[rev-vdW-DF2] subsurface H interstitial in Mo(111), least strongly bound atom of the H adlayer (15.5 nm⁻², 8 per cell), lowest-energy site at a depth of 2.15 to 4.3 Å, other adatoms remaining on the surface: magnitude of the largest host-atom displacement from all H in the simulation cell = 0.26 Å, energy needed to deform the host lattice to accommodate all H atoms in the cell = 0.71 eV
[rev-vdW-DF2] the transition state for diffusion of S into the Nb(110) surface, 1.6 S atoms/nm², between its most stable site on the surface and that up to 2.15 Å deep: maximum atomic displacement d_max in the host = 1.27 Å, elastic strain energy stored in the host lattice = 2.60 eV
[rev-vdW-DF2] interstitial F in the subsurface region of the Si/Ti-terminated C54 TiSi2(131) surface, a < b < c convention, 1.4 F nm⁻², most stable subsurface site at depth ≤ 2.15 Å (remark: a host atom moved far off its site; metastable, as a structure with a displaced host atom lies lower): maximum atomic displacement d_max in the host = 1.48 Å, elastic strain energy stored in the host lattice = 1.40 eV
[rev-vdW-DF2] the transition state for diffusion of C into the W(100) surface, 1.2 C atoms/nm², between its most stable site on the surface and that up to 2.15 Å deep: maximum atomic displacement d_max in the host = 0.99 Å, elastic strain energy stored in the host lattice = 1.66 eV
[rev-vdW-DF2] atomic Si on the stepped Ru(10-15) surface, 1.0 Si atoms/nm², most stable site: maximum atomic displacement d_max in the host = 0.10 Å, elastic strain energy stored in the host lattice = 0.20 eV
[rev-vdW-DF2] subsurface interstitial O under the Rh(100) surface, the most weakly bound atom of an adsorbed layer of 5.2 O atoms/nm² (3 per cell), with the others left on the surface, most stable site up to 2.15 Å deep: magnitude of the largest host-atom displacement from all O in the simulation cell = 0.68 Å, energy needed to deform the host lattice to accommodate all O atoms in the cell = 2.10 eV
[rev-vdW-DF2] Cl adsorbed on Co/Si-terminated CoSi2(110), Cl at 1.2 at./nm², strongest binding site: maximum atomic displacement d_max in the host = 0.14 Å, elastic strain energy stored in the host lattice = 0.13 eV